Simulation summary

[HSE06@PBE] MgSiO3 (R3c), [0001] axis strained by +3%, remaining dimensions unchanged: theoretical band gap = 6.4 eV; vs experiment: unstrained MgSiO3 (enstatite, Pbca): band gap 8.8 eV (300 K, normal-incidence specular reflectance)
[DFT (LDA)] PbZnO2 (P4/nmm), under biaxial strain of +1% in the (001) plane: theoretical band gap = 0.3 eV